Relaxed structures from a DFT study of the reaction O-H* + Sn(OMe)4 → O-Sn(OMe)3* + MeOH (first ligand exchange) on α-cristobalite SiO2(101) with 4.9 single silanols per nm²

They can include metastable forms, forms that only their symmetry keeps from distorting, and reference structures, such as a clean host or a free molecule. Many lattices were held, and may come from another functional. Learned potentials proposed many of the starting structures, and made any amorphous part.

A slab (4 C, 28 H, 68 O, 32 Si and 1 Sn atoms), relaxed in r2SCAN+rVV10 with the first 40 atoms held:
133
Lattice="12.8567 0 0 -2.0524 12.6918 0 0 0 27.5" pbc="T T F"
H 7.08 2.814 6
H 3.353 5.987 6
H -0.375 9.16 6
H 8.755 12.333 6
H 1.73 0.184 6.474
H 10.859 3.357 6.474
H 7.132 6.53 6.474
H 3.405 9.703 6.474
O 5.86 1.102 7.332
O 2.133 4.275 7.332
O 11.262 7.448 7.332
O 7.535 10.621 7.332
Si 6.589 2.542 7.355
Si 2.862 5.715 7.355
Si -0.866 8.888 7.355
Si 8.264 12.061 7.355
Si 2.254 0.294 7.843
O 9.266 0.518 7.774
Si 11.383 3.467 7.843
O 5.539 3.691 7.774
Si 7.656 6.64 7.843
O 1.812 6.864 7.774
Si 3.929 9.813 7.843
O 10.942 10.037 7.774
O 0 2.816 7.898
O 9.129 5.989 7.898
O 5.402 9.162 7.898
O 1.675 12.335 7.898
Si 5.232 0.017 8.345
O 2.383 1.84 8.29
Si 1.505 3.19 8.345
O 11.512 5.013 8.29
Si 10.634 6.363 8.345
O 7.785 8.186 8.29
Si 6.907 9.536 8.345
O 4.058 11.358 8.29
O 7.806 2.577 8.414
O 4.078 5.75 8.414
O 0.351 8.923 8.414
O 9.48 12.096 8.414
Si 1.649 8.063 8.849
Si 10.779 11.239 8.846
Si 9.11 1.721 8.851
O 10.409 2.677 8.866
Si 5.376 4.893 8.858
O 6.682 5.846 8.865
O 2.951 9.021 8.868
O -0.771 12.189 8.868
O 5.248 0.641 9.836
O 1.542 3.848 9.813
O 10.638 7.001 9.83
O 6.942 10.163 9.832
O 1.431 7.471 10.335
O 10.561 10.662 10.338
O 8.949 1.134 10.351
O 5.175 4.329 10.36
O 0.126 2.149 11.211
O 5.498 8.473 11.236
Si 4.604 0.406 11.295
Si 0.883 3.582 11.254
O 9.205 5.351 11.283
Si 9.995 6.765 11.291
Si 6.293 9.879 11.278
O 1.788 11.668 11.29
O -0.162 4.764 11.594
O 8.992 7.978 11.649
O 5.272 11.092 11.627
O 3.6 1.608 11.657
Si 9.456 1.364 11.875
Si 5.668 4.521 11.895
Si 1.937 7.651 11.861
Si 11.07 10.867 11.857
O -0.326 10.197 12.047
O 10.926 0.76 12.14
O 7.137 3.88 12.092
O 3.411 7.035 12.057
O 2.054 9.219 12.245
O -1.607 12.425 12.236
O 9.534 2.926 12.252
O 5.796 6.08 12.3
Si 1.207 10.582 12.335
O 5.801 0.4 12.395
Si 12.483 1.121 12.366
O 2.042 3.613 12.375
Si 8.668 4.287 12.388
O 11.178 6.769 12.394
Si 4.942 7.451 12.383
O 7.434 9.918 12.421
Si -0.376 5.882 12.75
Si 5.088 12.269 12.707
O 8.412 0.554 12.822
Si 3.347 2.749 12.797
O 0.904 6.872 12.832
Si 8.787 9.102 12.806
O 10.033 10.131 12.844
O 4.634 3.732 12.856
O -0.114 1.801 13.823
O 5.167 8.133 13.826
O 1.4 11.262 13.817
O 8.791 4.909 13.88
H 0.81 1.796 14.129
O 2.958 2.086 14.213
H 9.677 5.101 14.212
O -0.697 5.164 14.172
O 4.843 11.551 14.196
H -0.392 4.256 14.288
O 8.671 8.469 14.286
H 4.443 8.659 14.275
H 5.391 10.764 14.346
H 7.926 7.883 14.456
H 3.622 1.462 14.634
H 0.761 11.155 14.567
H 6.529 1.706 14.68
H 1.456 8.556 15.1
O 3.346 9.462 15.096
O 4.831 0.632 15.256
H 2.857 7.486 15.326
C 5.895 1.537 15.559
C 2.438 8.466 15.578
Sn 2.977 11.371 15.626
H 5.45 2.496 15.842
O 1.103 11.098 16.286
H 6.509 1.17 16.384
H 2.305 8.526 16.662
H 6.137 11.364 16.847
H 5.281 9.8 16.91
O 4.093 11.499 17.244
H 2.819 0.225 17.268
C 5.326 10.81 17.34
C 0.647 11.836 17.414
H -0.415 11.617 17.554
H 1.189 11.545 18.32
H 5.58 10.713 18.4

A slab (4 C, 28 H, 68 O, 32 Si and 1 Sn atoms), relaxed in r2SCAN+rVV10 with the first 40 atoms held:
133
Lattice="12.8567 0 0 -2.0524 12.6918 0 0 0 27.5" pbc="T T F"
H 7.08 2.814 6
H 3.353 5.987 6
H -0.375 9.16 6
H 8.755 12.333 6
H 1.73 0.184 6.474
H 10.859 3.357 6.474
H 7.132 6.53 6.474
H 3.405 9.703 6.474
O 5.86 1.102 7.332
O 2.133 4.275 7.332
O 11.262 7.448 7.332
O 7.535 10.621 7.332
Si 6.589 2.542 7.355
Si 2.862 5.715 7.355
Si -0.866 8.888 7.355
Si 8.264 12.061 7.355
Si 2.254 0.294 7.843
O 9.266 0.518 7.774
Si 11.383 3.467 7.843
O 5.539 3.691 7.774
Si 7.656 6.64 7.843
O 1.812 6.864 7.774
Si 3.929 9.813 7.843
O 10.942 10.037 7.774
O 0 2.816 7.898
O 9.129 5.989 7.898
O 5.402 9.162 7.898
O 1.675 12.335 7.898
Si 5.232 0.017 8.345
O 2.383 1.84 8.29
Si 1.505 3.19 8.345
O 11.512 5.013 8.29
Si 10.634 6.363 8.345
O 7.785 8.186 8.29
Si 6.907 9.536 8.345
O 4.058 11.358 8.29
O 7.806 2.577 8.414
O 4.078 5.75 8.414
O 0.351 8.923 8.414
O 9.48 12.096 8.414
Si 1.643 8.066 8.843
Si 9.108 1.719 8.856
O 10.409 2.677 8.865
Si 5.378 4.891 8.854
O 6.679 5.85 8.866
O 2.954 9.012 8.871
Si 10.785 11.239 8.854
O -0.772 12.197 8.866
O 5.229 0.651 9.828
O 1.542 3.867 9.801
O 10.665 7.005 9.824
O 6.909 10.147 9.845
O 5.196 4.302 10.348
O 1.357 7.493 10.324
O 8.947 1.148 10.361
O 10.641 10.66 10.357
O 0.151 2.129 11.181
Si 0.881 3.574 11.234
O 9.211 5.345 11.237
Si 4.642 0.416 11.31
Si 10.011 6.754 11.272
O 5.493 8.518 11.34
Si 6.305 9.923 11.329
O 1.887 11.641 11.349
O -0.186 4.735 11.576
O 9.009 7.965 11.627
O 3.583 1.58 11.673
O 5.31 11.141 11.698
Si 1.92 7.606 11.828
Si 9.46 1.369 11.885
Si 5.684 4.497 11.881
O 3.394 6.955 11.877
Si -1.72 10.869 11.887
O 10.939 0.766 12.118
O 7.159 3.886 12.116
O -0.243 10.248 12.145
O 9.566 2.939 12.254
O 2.049 3.631 12.341
O 5.806 6.066 12.258
Si 4.888 7.387 12.326
O 2.093 9.149 12.303
O -1.593 12.433 12.266
O 5.858 0.501 12.366
Si 12.491 1.126 12.352
Si 8.698 4.295 12.366
O 11.182 6.748 12.39
O 7.497 9.928 12.419
Si 1.316 10.567 12.41
Si -0.381 5.846 12.74
Si 3.336 2.752 12.779
O 4.641 3.718 12.84
O 0.921 6.811 12.824
Si 8.83 9.084 12.791
O 10.087 10.103 12.842
Si 5.092 12.308 12.808
O 8.436 0.595 12.864
O -0.115 1.85 13.794
O 8.875 4.976 13.839
O 4.881 7.912 13.867
O 1.648 11.216 13.881
H 0.807 1.84 14.108
H 4.065 8.351 14.141
O 2.914 2.148 14.213
H 9.782 5.005 14.176
O -0.719 5.111 14.153
O 8.69 8.391 14.246
H -0.415 4.198 14.25
H 8.502 7.446 14.27
O 4.817 11.663 14.253
H 3.625 1.644 14.714
H 6.593 2.036 14.665
H 1.179 10.973 14.71
H 4.869 9.657 15.312
O 4.892 1.058 15.411
C 5.902 2.066 15.517
H 5.405 3.039 15.516
O 3.971 9.659 15.685
Sn 3.431 11.858 15.662
H 6.466 1.955 16.449
O 1.73 11.127 16.409
H 8.377 0.114 16.468
H 4.402 7.934 16.746
C 3.943 8.907 16.924
H 6.343 11.083 16.873
H 2.762 0.146 17.066
H 2.894 8.797 17.186
C 5.948 12.063 17.183
O 4.535 12.069 17.287
C 1.1 11.886 17.442
H 4.469 9.459 17.704
H 0.268 11.29 17.826
H 6.359 12.293 18.171
H 1.793 12.091 18.265

A slab (4 C, 28 H, 68 O, 32 Si and 1 Sn atoms), relaxed in r2SCAN+rVV10 with the first 40 atoms held:
133
Lattice="12.8567 0 0 -2.0524 12.6918 0 0 0 27.5" pbc="T T F"
H 7.08 2.814 6
H 3.353 5.987 6
H -0.375 9.16 6
H 8.755 12.333 6
H 1.73 0.184 6.474
H 10.859 3.357 6.474
H 7.132 6.53 6.474
H 3.405 9.703 6.474
O 5.86 1.102 7.332
O 2.133 4.275 7.332
O 11.262 7.448 7.332
O 7.535 10.621 7.332
Si 6.589 2.542 7.355
Si 2.862 5.715 7.355
Si -0.866 8.888 7.355
Si 8.264 12.061 7.355
Si 2.254 0.295 7.843
O 9.267 0.518 7.773
Si 11.383 3.467 7.843
O 5.539 3.691 7.773
Si 7.656 6.64 7.843
O 1.812 6.864 7.773
Si 3.929 9.813 7.843
O 10.941 10.037 7.773
O 0 2.816 7.898
O 9.129 5.989 7.898
O 5.402 9.162 7.898
O 1.675 12.335 7.898
Si 5.232 0.017 8.345
O 2.383 1.84 8.29
Si 1.505 3.19 8.345
O 11.512 5.013 8.29
Si 10.634 6.363 8.345
O 7.785 8.186 8.29
Si 6.907 9.536 8.345
O 4.058 11.358 8.29
O 7.806 2.577 8.414
O 4.078 5.75 8.414
O 0.351 8.923 8.414
O 9.481 12.096 8.414
Si 1.648 8.064 8.848
Si 10.779 11.239 8.846
Si 9.108 1.719 8.852
O 10.408 2.676 8.865
Si 5.377 4.894 8.859
O 6.683 5.845 8.864
O 2.952 9.02 8.868
O -0.771 12.19 8.867
O 5.248 0.646 9.833
O 1.543 3.841 9.817
O 10.639 6.999 9.829
O 6.952 10.161 9.831
O 1.419 7.474 10.333
O 10.565 10.66 10.337
O 8.939 1.133 10.352
O 5.175 4.345 10.366
O 0.114 2.144 11.21
O 5.506 8.458 11.216
Si 4.605 0.402 11.29
Si 0.882 3.571 11.258
O 9.215 5.333 11.273
Si 9.995 6.753 11.288
Si 6.298 9.866 11.271
O 1.784 11.664 11.271
O -0.156 4.76 11.596
O 8.985 7.96 11.65
O 5.27 11.077 11.607
O 3.603 1.604 11.656
Si 9.44 1.35 11.88
Si 5.661 4.536 11.903
Si 1.928 7.653 11.856
Si 11.07 10.863 11.858
O 3.402 7.032 12.035
O 10.914 0.751 12.134
O 7.132 3.901 12.101
O -0.325 10.2 12.052
O 2.054 9.221 12.245
O -1.614 12.423 12.238
O 9.514 2.91 12.268
O 5.78 6.091 12.33
Si 1.21 10.588 12.33
O 5.801 0.385 12.388
Si 12.469 1.115 12.364
O 2.036 3.591 12.386
Si 8.669 4.285 12.39
O 11.177 6.761 12.391
Si 4.925 7.464 12.374
O 7.432 9.899 12.421
Si 5.079 12.241 12.7
O 8.402 0.527 12.824
Si 3.35 2.739 12.801
Si -0.376 5.878 12.75
O 0.902 6.872 12.831
Si 8.788 9.088 12.805
O 10.028 10.123 12.837
O 4.627 3.736 12.856
O -0.135 1.799 13.821
O 5.117 8.199 13.797
O 1.418 11.283 13.802
O 8.811 4.928 13.873
H 0.783 1.779 14.141
O 2.988 2.072 14.222
H 9.705 5.079 14.207
O -0.701 5.159 14.172
H 5.3 10.639 14.249
O 4.821 11.48 14.166
H -0.389 4.254 14.294
O 8.689 8.456 14.286
H 4.369 8.649 14.287
H 8.031 7.77 14.438
H 3.669 1.467 14.639
H 0.801 11.158 14.573
H 1.366 8.628 15.066
O 4.899 0.637 15.249
O 3.295 9.445 15.151
H 6.906 1.251 15.273
H 5.673 2.528 15.323
H 2.708 7.49 15.305
C 2.326 8.481 15.57
Sn 2.994 11.378 15.633
C 5.93 1.528 15.686
O 1.098 11.133 16.274
H 2.458 0.369 16.716
H 2.158 8.519 16.651
H 6.009 1.542 16.776
H 5.661 10.102 16.931
O 4.169 11.553 17.203
C 0.555 12.082 17.188
H -0.412 11.704 17.529
C 4.921 10.444 17.668
H 4.289 9.587 17.932
H 1.204 12.213 18.061
H 5.459 10.763 18.565

A slab (4 C, 28 H, 68 O, 32 Si and 1 Sn atoms), relaxed in r2SCAN+rVV10 with the first 40 atoms held:
133
Lattice="12.8567 0 0 -2.0524 12.6918 0 0 0 27.5" pbc="T T F"
H 7.08 2.814 6
H 3.353 5.987 6
H -0.375 9.16 6
H 8.755 12.333 6
H 1.73 0.184 6.474
H 10.859 3.357 6.474
H 7.132 6.53 6.474
H 3.405 9.703 6.474
O 5.86 1.102 7.332
O 2.133 4.275 7.332
O 11.262 7.448 7.332
O 7.535 10.621 7.332
Si 6.589 2.542 7.355
Si 2.862 5.715 7.355
Si -0.866 8.888 7.355
Si 8.264 12.061 7.355
Si 2.254 0.295 7.843
O 9.267 0.518 7.773
Si 11.383 3.467 7.843
O 5.539 3.691 7.773
Si 7.656 6.64 7.843
O 1.812 6.864 7.773
Si 3.929 9.813 7.843
O 10.941 10.037 7.773
O 0 2.816 7.898
O 9.129 5.989 7.898
O 5.402 9.162 7.898
O 1.675 12.335 7.898
Si 5.232 0.017 8.345
O 2.383 1.84 8.29
Si 1.505 3.19 8.345
O 11.512 5.013 8.29
Si 10.634 6.363 8.345
O 7.785 8.186 8.29
Si 6.907 9.536 8.345
O 4.058 11.358 8.29
O 7.806 2.577 8.414
O 4.078 5.75 8.414
O 0.351 8.923 8.414
O 9.481 12.096 8.414
Si 9.108 1.72 8.855
O 10.408 2.677 8.865
Si 5.378 4.89 8.852
O 6.679 5.848 8.865
Si 1.652 8.065 8.855
O 2.954 9.023 8.865
Si 10.778 11.238 8.85
O -0.773 12.189 8.868
O 5.226 0.658 9.827
O 1.52 3.85 9.811
O 10.668 7.004 9.823
O 6.916 10.19 9.822
O 5.191 4.289 10.34
O 10.553 10.658 10.341
O 8.941 1.149 10.362
O 1.472 7.497 10.359
O 0.1 2.163 11.234
O 9.193 5.345 11.228
O 5.464 8.519 11.219
Si 4.583 0.439 11.291
Si 0.854 3.599 11.251
Si 9.987 6.758 11.259
Si 6.258 9.929 11.268
O 1.761 11.702 11.292
O 3.573 1.646 11.644
O -0.185 4.794 11.578
O 8.97 7.969 11.58
O 5.241 11.128 11.645
Si 9.424 1.373 11.896
Si 5.665 4.519 11.872
Si 1.936 7.705 11.899
Si 11.044 10.857 11.87
O 7.137 3.91 12.134
O -0.344 10.218 12.07
O 10.895 0.775 12.167
O 5.795 6.093 12.199
O 3.411 7.109 12.159
O 9.524 2.94 12.272
O 2.029 9.272 12.288
O -1.662 12.418 12.251
O 5.789 0.461 12.371
Si 12.454 1.128 12.386
O 2.019 3.659 12.362
Si 8.678 4.31 12.372
O 11.138 6.777 12.397
Si 4.97 7.468 12.361
O 7.425 9.944 12.387
Si 1.183 10.643 12.371
Si -0.395 5.908 12.738
Si 8.74 9.075 12.742
Si 5.044 12.293 12.747
O 8.372 0.583 12.844
Si 3.32 2.787 12.782
O 4.614 3.767 12.841
O 0.878 6.904 12.83
O 10.007 10.077 12.839
O -0.124 1.804 13.842
O 8.897 5.012 13.831
O 5.238 8.119 13.822
O 1.373 11.369 13.818
H 0.804 1.804 14.135
H 6.153 8.141 14.137
O 8.394 8.331 14.15
O 2.923 2.151 14.206
H 9.799 4.958 14.179
O -0.739 5.18 14.155
O 4.784 11.597 14.22
H -0.339 4.318 14.323
H 8.728 7.434 14.273
H 4.708 10.616 14.256
H 0.781 11.267 14.606
H 3.634 1.602 14.664
H 6.881 1.476 15.044
H 5.672 2.772 15.136
H 1.599 8.853 15.057
H 3.044 7.831 15.237
O 4.876 0.894 15.256
O 3.434 9.819 15.359
C 5.954 1.794 15.534
C 2.547 8.737 15.596
Sn 2.957 11.683 15.812
O 1.03 11.411 16.317
H 2.266 0.621 16.638
H 6.137 1.869 16.608
H 2.321 8.621 16.663
C 0.408 12.371 17.167
O 4 12.035 17.442
H 5.626 10.724 17.509
H -0.544 11.957 17.508
H 1.026 12.588 18.045
C 4.716 10.978 18.065
H 4.117 10.065 18.172
H 5.003 11.317 19.065

A slab (4 C, 28 H, 68 O, 32 Si and 1 Sn atoms), relaxed in r2SCAN+rVV10 with the first 40 atoms held:
133
Lattice="12.8567 0 0 -2.0524 12.6918 0 0 0 27.5" pbc="T T F"
H 7.08 2.814 6
H 3.353 5.987 6
H -0.375 9.16 6
H 8.755 12.333 6
H 1.73 0.184 6.474
H 10.859 3.357 6.474
H 7.132 6.53 6.474
H 3.405 9.703 6.474
O 5.86 1.102 7.332
O 2.133 4.275 7.332
O 11.262 7.448 7.332
O 7.535 10.621 7.332
Si 6.589 2.542 7.355
Si 2.862 5.715 7.355
Si -0.866 8.888 7.355
Si 8.264 12.061 7.355
Si 2.254 0.295 7.843
O 9.267 0.518 7.773
Si 11.383 3.467 7.843
O 5.539 3.691 7.773
Si 7.656 6.64 7.843
O 1.812 6.864 7.773
Si 3.929 9.813 7.843
O 10.941 10.037 7.773
O 0 2.816 7.898
O 9.129 5.989 7.898
O 5.402 9.162 7.898
O 1.675 12.335 7.898
Si 5.232 0.017 8.345
O 2.383 1.84 8.29
Si 1.505 3.19 8.345
O 11.512 5.013 8.29
Si 10.634 6.363 8.345
O 7.785 8.186 8.29
Si 6.907 9.536 8.345
O 4.058 11.358 8.29
O 7.806 2.577 8.414
O 4.078 5.75 8.414
O 0.351 8.923 8.414
O 9.481 12.096 8.414
Si 9.108 1.72 8.855
O 10.408 2.677 8.865
Si 5.378 4.89 8.852
O 6.679 5.848 8.865
Si 1.653 8.065 8.855
O 2.953 9.024 8.865
Si 10.778 11.238 8.85
O -0.772 12.19 8.868
O 5.225 0.656 9.828
O 1.52 3.85 9.811
O 10.665 7.004 9.824
O 6.917 10.191 9.821
O 5.191 4.286 10.339
O 10.555 10.659 10.342
O 8.94 1.15 10.362
O 1.476 7.497 10.359
O 0.101 2.163 11.234
O 9.193 5.346 11.23
O 5.464 8.522 11.22
Si 4.583 0.441 11.293
Si 0.854 3.599 11.252
Si 9.987 6.759 11.26
Si 6.258 9.932 11.267
O 1.762 11.704 11.301
O 3.573 1.647 11.645
O -0.186 4.793 11.58
O 8.97 7.969 11.585
O 5.241 11.132 11.643
Si 9.424 1.373 11.896
Si 5.666 4.517 11.871
Si 1.939 7.705 11.9
Si 11.046 10.859 11.871
O 7.138 3.907 12.135
O -0.343 10.218 12.076
O 10.896 0.774 12.166
O 5.798 6.092 12.192
O 3.414 7.109 12.165
O 9.525 2.939 12.272
O 2.03 9.271 12.29
O -1.661 12.42 12.253
O 5.79 0.467 12.371
Si 12.454 1.129 12.386
O 2.019 3.66 12.363
Si 8.678 4.309 12.373
O 11.139 6.779 12.398
Si 4.975 7.467 12.361
O 7.424 9.948 12.386
Si 1.184 10.64 12.375
Si -0.394 5.909 12.739
Si 8.739 9.079 12.743
Si 5.043 12.296 12.746
O 8.374 0.583 12.846
Si 3.32 2.789 12.782
O 4.615 3.768 12.843
O 0.88 6.903 12.83
O 10.007 10.08 12.84
O -0.127 1.805 13.841
O 8.898 5.008 13.833
O 5.252 8.112 13.822
O 1.371 11.36 13.827
H 0.801 1.804 14.136
H 6.17 8.133 14.131
O 2.92 2.151 14.206
H 9.802 4.957 14.178
O -0.737 5.185 14.158
O 8.39 8.341 14.153
O 4.777 11.597 14.217
H -0.335 4.325 14.327
H 8.732 7.448 14.283
H 4.717 10.615 14.253
H 0.772 11.252 14.608
H 3.622 1.593 14.662
H 6.87 1.459 15.09
H 1.6 8.826 15.141
H 5.657 2.753 15.156
H 3.064 7.817 15.176
O 4.863 0.873 15.262
O 3.441 9.804 15.336
C 5.932 1.775 15.561
C 2.587 8.704 15.602
Sn 2.948 11.66 15.807
O 1.026 11.366 16.32
H 6.094 1.852 16.639
H 2.318 0.579 16.748
H 2.445 8.548 16.678
C 0.401 12.285 17.21
H 5.27 10.347 17.449
O 4.002 12.019 17.429
H -0.581 11.884 17.474
C 4.639 10.95 18.112
H 0.985 12.41 18.129
H 3.914 10.28 18.596
H 5.273 11.384 18.891

A slab (4 C, 28 H, 68 O, 32 Si and 1 Sn atoms), relaxed in r2SCAN+rVV10 with the first 40 atoms held:
133
Lattice="12.8567 0 0 -2.0524 12.6918 0 0 0 27.5" pbc="T T F"
H 7.08 2.814 6
H 3.353 5.987 6
H -0.375 9.16 6
H 8.755 12.333 6
H 1.73 0.184 6.474
H 10.859 3.357 6.474
H 7.132 6.53 6.474
H 3.405 9.703 6.474
O 5.86 1.102 7.332
O 2.133 4.275 7.332
O 11.262 7.448 7.332
O 7.535 10.621 7.332
Si 6.589 2.542 7.355
Si 2.862 5.715 7.355
Si -0.866 8.888 7.355
Si 8.264 12.061 7.355
Si 2.254 0.294 7.843
O 9.266 0.518 7.774
Si 11.383 3.467 7.843
O 5.539 3.691 7.774
Si 7.656 6.64 7.843
O 1.812 6.864 7.774
Si 3.929 9.813 7.843
O 10.942 10.037 7.774
O 0 2.816 7.898
O 9.129 5.989 7.898
O 5.402 9.162 7.898
O 1.675 12.335 7.898
Si 5.232 0.017 8.345
O 2.383 1.84 8.29
Si 1.505 3.19 8.345
O 11.512 5.013 8.29
Si 10.634 6.363 8.345
O 7.785 8.186 8.29
Si 6.907 9.536 8.345
O 4.058 11.358 8.29
O 7.806 2.577 8.414
O 4.078 5.75 8.414
O 0.351 8.923 8.414
O 9.48 12.096 8.414
Si 9.109 1.722 8.848
Si 5.379 4.892 8.849
Si 10.773 11.236 8.849
O 10.408 2.679 8.866
O 6.679 5.851 8.866
Si 1.652 8.067 8.859
O 2.957 9.02 8.865
O -0.775 12.187 8.868
O 5.24 0.643 9.835
O 1.538 3.822 9.83
O 10.665 7.012 9.821
O 6.93 10.169 9.83
O 8.944 1.146 10.35
O 5.203 4.291 10.337
O 10.499 10.651 10.327
O 1.472 7.512 10.368
O 0.104 2.142 11.248
O 9.192 5.354 11.219
O 1.737 11.671 11.25
Si 4.565 0.395 11.283
Si 0.882 3.564 11.278
Si 9.992 6.763 11.258
O 5.466 8.542 11.283
Si 6.275 9.941 11.281
O 3.578 1.621 11.637
O -0.144 4.77 11.608
O 8.971 7.965 11.601
O 5.285 11.174 11.614
Si 11.057 10.823 11.836
Si 9.446 1.384 11.871
Si 5.683 4.522 11.866
Si 1.936 7.714 11.911
O -0.339 10.158 11.922
O 10.898 0.747 12.149
O 7.155 3.909 12.134
O 9.563 2.951 12.235
O 5.801 6.095 12.201
O 3.409 7.099 12.158
O -1.645 12.384 12.222
O 2.034 9.269 12.337
O 5.747 0.413 12.4
Si 12.462 1.082 12.378
O 2.029 3.583 12.417
Si 8.699 4.309 12.36
O 11.148 6.758 12.39
Si 4.961 7.461 12.39
O 7.438 9.962 12.409
Si 1.149 10.631 12.363
Si -0.381 5.9 12.745
Si 5.056 12.328 12.716
O 8.366 0.64 12.824
Si 3.367 2.747 12.793
O 4.637 3.758 12.828
O 0.885 6.9 12.842
Si 8.753 9.082 12.756
O 10.035 10.062 12.84
O 8.925 4.985 13.829
O 1.138 11.374 13.777
O -0.142 1.728 13.852
O 5.198 8.059 13.883
H 0.759 1.64 14.198
O 3.083 2.101 14.244
H 9.838 4.954 14.154
O -0.741 5.189 14.169
H 6.118 8.126 14.178
O 8.399 8.355 14.172
O 4.858 11.625 14.198
H 8.753 7.468 14.311
H -0.313 4.346 14.361
H 1.632 11.078 14.588
H 5.625 11.166 14.596
H 3.795 1.567 14.664
H 7.036 2.135 14.954
H 5.554 3.061 15.263
O 5.316 1.03 15.423
H 3.576 9.061 15.384
C 6.138 2.194 15.582
H 1.845 8.824 15.709
O 2.461 10.765 15.915
C 2.743 9.361 16.026
Sn 3.909 12.058 16.292
O 5.679 11.185 16.473
H 6.439 2.339 16.627
H 2.962 9.09 17.064
H 7.232 10.463 17.571
C 6.226 10.853 17.747
H 4.517 1.539 18.083
O 3.751 12.576 18.192
H 5.632 10.083 18.251
H 6.286 11.726 18.401
H 1.677 12.685 18.471
C 4.642 0.586 18.612
H 4.751 0.798 19.68

A slab (16 H, 64 O and 32 Si atoms), relaxed in r2SCAN+rVV10 with the first 40 atoms held:
112
Lattice="12.8567 0 0 -2.0524 12.6918 0 0 0 27.5" pbc="T T F"
H 7.08 2.814 6
H 3.353 5.987 6
H -0.375 9.16 6
H 8.755 12.333 6
H 1.73 0.184 6.474
H 10.859 3.357 6.474
H 7.132 6.53 6.474
H 3.405 9.703 6.474
O 5.86 1.102 7.332
O 2.133 4.275 7.332
O 11.262 7.448 7.332
O 7.535 10.621 7.332
Si 6.589 2.542 7.355
Si 2.862 5.715 7.355
Si -0.866 8.888 7.355
Si 8.264 12.061 7.355
Si 2.254 0.294 7.843
O 9.266 0.518 7.774
Si 11.383 3.467 7.843
O 5.539 3.691 7.774
Si 7.656 6.64 7.843
O 1.812 6.864 7.774
Si 3.929 9.813 7.843
O 10.942 10.037 7.774
O 0 2.816 7.898
O 9.129 5.989 7.898
O 5.402 9.162 7.898
O 1.675 12.335 7.898
Si 5.232 0.017 8.345
O 2.383 1.84 8.29
Si 1.505 3.19 8.345
O 11.512 5.013 8.29
Si 10.634 6.363 8.345
O 7.785 8.186 8.29
Si 6.907 9.536 8.345
O 4.058 11.358 8.29
O 7.806 2.577 8.414
O 4.078 5.75 8.414
O 0.351 8.923 8.414
O 9.48 12.096 8.414
Si 10.778 11.239 8.846
Si 9.108 1.72 8.851
O 10.409 2.676 8.865
Si 5.377 4.893 8.857
O 6.681 5.847 8.866
Si 1.647 8.066 8.853
O 2.955 9.017 8.869
O -0.771 12.189 8.868
O 5.272 0.619 9.844
O 1.55 3.84 9.819
O 10.645 7.007 9.825
O 6.943 10.156 9.833
O 8.935 1.135 10.347
O 10.547 10.662 10.334
O 5.18 4.331 10.36
O 1.411 7.509 10.351
O 0.141 2.123 11.202
Si 4.641 0.361 11.303
Si 0.894 3.556 11.26
O 9.218 5.34 11.258
Si 10.003 6.756 11.283
O 5.486 8.502 11.275
Si 6.298 9.904 11.286
O 1.794 11.64 11.292
O 3.623 1.567 11.641
O -0.149 4.734 11.613
O 5.283 11.122 11.612
O 8.99 7.958 11.652
Si 11.084 10.847 11.846
Si 9.449 1.359 11.867
Si 5.675 4.515 11.895
Si 1.928 7.65 11.878
O 3.407 7.025 12.006
O -0.312 10.17 11.984
O 10.921 0.738 12.1
O 7.15 3.892 12.092
O 9.551 2.922 12.239
O -1.603 12.406 12.239
Si 12.473 1.094 12.346
O 5.777 6.072 12.318
O 2.048 9.2 12.347
O 5.8 0.358 12.434
O 2.057 3.57 12.384
Si 8.688 4.284 12.376
O 11.189 6.755 12.381
Si 4.925 7.441 12.372
O 7.453 9.915 12.415
Si 1.203 10.579 12.359
O 8.413 0.574 12.834
Si 3.374 2.711 12.762
O 4.643 3.707 12.848
Si -0.375 5.863 12.755
O 0.914 6.841 12.843
Si 8.798 9.091 12.802
O 10.054 10.108 12.839
Si 5.111 12.244 12.765
O -0.164 1.788 13.806
O 1.326 11.321 13.809
O 8.832 4.922 13.859
O 5.1 8.052 13.867
H 4.909 8.986 14.014
H 0.745 1.762 14.143
O 3.009 2.005 14.187
H 9.727 5.071 14.192
O -0.726 5.151 14.175
O 4.96 11.485 14.202
H -0.427 4.243 14.299
O 8.687 8.461 14.285
H 3.415 1.147 14.36
H 8.03 7.773 14.43
H 1.282 10.768 14.594
H 5.652 11.655 14.846
